* Zn₂AgSc(110) surface [Fm-3m, cubic], 18.0 Å slab: r2SCAN+SOC electronic density of states near the Fermi level (within about 0.2 eV) 0.360 states/eV per atom
* CsAlCl₄ (caesium tetrachloroaluminate) [Pnma, orthorhombic], (100) face, 5.8 Å slab: PBEsol VBM depth below vacuum 7.5 eV